Calculations on KNiBr$_{3}$ (space group I4/mcm, no. 140) with r²SCAN+rVV10 fit to orders, mean field yield a mean-field Néel temperature by the fit to orders of 769 K.
Calculations on CsFeSnS$_{4}$ (space group Cm, no. 8) (transition: Néel) with r²SCAN+rVV10 fit to orders, mean field yield a mean-field Néel temperature by the fit to orders of 1275 K.
Calculations on Fe$_{3}$CrO$_{6}$ (space group R32, no. 155) (transition: Néel) with r²SCAN+U fit to orders, mean field yield a mean-field Néel temperature by the fit to orders of 803 K.
Calculations on cubic perovskite TlMnCl$_{3}$ (space group Pm$\bar{3}$m, no. 221) with r²SCAN+U+rVV10 fit to orders, mean field yield a mean-field Néel temperature by the fit to orders of 174 K.
Calculations on LiFeScS$_{3}$ (space group P6$_{3}$22, no. 182) (transition: Néel) with r²SCAN+rVV10 fit to orders, mean field yield a mean-field Néel temperature by the fit to orders of 356 K.
With r²SCAN+U+rVV10 fit to orders, mean field, we obtain for PdV$_{2}$Br$_{6}$ (space group P$\bar{3}$1m, no. 162) (transition: Néel) a mean-field Néel temperature by the fit to orders of 260 K.
Calculations on Fe$_{2}$O(PO$_{4}$) (space group I4$_{1}$md, no. 109) (transition: Néel) with r²SCAN+U fit to orders yield a mean-field Néel temperature by the fit to orders of 865 K, a Curie-Weiss temperature by the fit to orders of 503 K, a magnon bandwidth by the fit to orders of 221 meV and a magnon speed by the fit to orders of 7.5 km/s.
Calculations on NaFeS2 (space group I-42d) (transition: Néel) with r²SCAN fit to orders, mean field yield a mean-field Néel temperature by the fit to orders of 1943 K.
With r²SCAN+rVV10 fit to orders, mean field, we obtain for Mg$_{3}$NiO$_{4}$ (space group Pm$\bar{3}$m, no. 221) (transition: Néel) a mean-field Néel temperature by the fit to orders of 763 K.
Calculations on CoFeVO5 (space group C2/c) (transition: Néel) with r²SCAN+U fit to orders, mean field yield a mean-field Néel temperature by the fit to orders of 446 K.
Calculations on La2NiO4 (space group I4/mmm) (transition: Néel) with r²SCAN fit to orders, mean field yield a mean-field Néel temperature by the fit to orders of 738 K.
With r²SCAN+U fit to orders, mean field, we obtain for FeF$_{3}$ (space group P6$_{3}$22, no. 182) (transition: Néel) a mean-field Néel temperature by the fit to orders of 458 K.
Calculations on MnO (space group R$\bar{3}$m, no. 166) (transition: Néel) with r²SCAN+U fit to orders, mean field yield a mean-field Néel temperature by the fit to orders of 245 K.
With r²SCAN fit to orders, mean field, we obtain for CrThN$_{3}$ (space group P4mm, no. 99) (transition: Néel) a mean-field Néel temperature by the fit to orders of 278 K.
With r²SCAN+U fit to orders, we obtain for NaNiF$_{4}$ (space group Cmc2$_{1}$, no. 36) (transition: Néel) a mean-field Néel temperature by the fit to orders of 279 K, a Curie-Weiss temperature by the fit to orders of -63 K, a magnon bandwidth by the fit to orders of 190 meV and a magnon speed by the fit to orders of 52.4 km/s.
With r²SCAN fit to orders, mean field, we obtain for BaMn$_{3}$CuAs$_{3}$ (space group Cmmm, no. 65) (transition: Néel) a mean-field Néel temperature by the fit to orders of 1194 K.